Simulation summary

crystal  symmetry  case  method  remark  result
Sn₂AuSb₂  Aea2, orthorhombic  (100) surface plane, 9.9 Å thick layer  PET-OMat-S (machine-learned potential)  -  surface energy 0.2 J/m²
Cu₈O₃S  P4̄2m, tetragonal  neutral Cu vacancy defect (Vac_Cu) (next to 2 O), 24-atom simulation cell  GGA-PBEsol  -  mean outward shift of the defect site's first shell of neighbours -0.181 Å; largest shift of a host atom 0.340 Å
ZnMgF₄  Cmmm, orthorhombic  neutral Mg vacancy defect (Vac_Mg), 24-atom supercell at -2% (001) epitaxial strain, {001} in tetragonal indexing  GGA-PBE  -  mean outward shift of the defect site's first shell of neighbours 0.132 Å; largest shift of a host atom 0.162 Å
Y₂AsPO₈  I4̄m2, tetragonal  -  GGA-PBEsol  -  bulk modulus 141 GPa
Cd4Hg2Se5S  P3m1  -  Stillinger-Weber (force field)  -  elastic Debye temperature 227.7 K
InGe₂NbO₈  I4̄m2, tetragonal  -  LDA  doubtful  hole mass (harmonic mean over directions) 2.697 m_e
Ti₂SnO₆  C2, monoclinic  -  GGA-PBE  -  density 2.889 g/cm³; mean distance to the nearest neighbour 1.834 Å; lattice constant a 10.03 Å; lattice constant b 5.665 Å; lattice constant c 6.279 Å; β of the conventional cell 90.68 °
LiAg2Cd  Fm-3m  (110) surface, 11.7 Å film  GGA-PBE  -  mean distance to the nearest neighbour 2.815 Å; distance between the film's outermost nuclei 9.615 Å; shortest distance between two atoms 2.777 Å
TaMoN2  P-3m1  (10-10) surface, 9.9 Å film  LDA  -  surface energy 2.5 J/m²
wurtzite BN  -  (101̄0) surface plane, 11.1 Å thick layer  GGA-PBEsol  doubtful: it includes the strain energy of another functional's geometry  surface energy 2.3 J/m²
RuB₂  Pmmn, orthorhombic  neutral B self-interstitial (Bᵢ), B-rich case, periodic cell with 24 atoms  r²SCAN  -  formation energy 3.1 eV
Ga₂AlSe₂S  -  nanosheet  GGA-PBE  -  electron affinity 3.8 eV
FeBr3  R-3  sheet, 2 layers  rev-vdW-DF2  -  largest spin moment on one atom 3.729 μB
AlScO₃  C2/m, monoclinic  (100) surface plane, 12.3 Å thick layer  GGA-PBEsol  -  electron affinity 2.3 eV
Sn₂SSe₃  P3m1, trigonal  neutral S vacancy defect (Vac_S), 24-atom supercell, elemental reference states  PBE+D3(BJ)  -  formation energy 1.6 eV
Y2GeI2  R-3m  neutral I vacancy, 35-atom cell, from the pure elements  PET-OMAD-S+D3(BJ) (machine-learned potential)  -  formation energy 3.6 eV
AlIn₃Sc₂N₆  C2/m, monoclinic  -  r²SCAN  -  lattice constant a 5.568 Å; lattice constant b 9.622 Å; lattice constant c 5.513 Å; density 6.518 g/cm³; mean distance to the nearest neighbour 2.185 Å; β of the conventional cell 109.8 °
AlGa₂AsSb₂  P3m1, trigonal  -  GGA-PBE  -  formation energy -0.2 eV per atom
NiRb₂F₆  Fm3̄m, cubic  -  GGA-PBEsol  -  highest zone-centre vibration of the computed cell 632.7 cm⁻¹
Al₂GeI₂  -  P substitutional on Ge (P_Ge) in a sheet, 1 out of 7  LDA  -  density of states within about 0.4 eV of the Fermi level 0.218 states/eV per atom
SnMg₂O₄  Pbam, orthorhombic  -  HSE06@PBE  -  calculated band gap 4.6 eV
AlCuCaSb₂  P3m1, trigonal  (112̄0) surface plane, 8.8 Å thick layer  MACE-MPA-0 (machine-learned potential)  -  surface energy 0.5 J/m²
SnGe  P6₃mc, hexagonal  (101̄0) surface plane, 11.1-Å-thick slab passivated with hydrogen  rev-vdW-DF2  -  electron affinity 4.4 eV
Zn₂MgO₃  P3m1, trigonal  -  GGA-PBE  -  volume 12 Å³ per atom